| formula | system | theory | Bi–Br interatomic distance [Å] |
|---|---|---|---|
| gaseous BiBr⁻ | doublet, anion of: bismuth monobromide | ωB97X-D3(BJ) | 2.689 |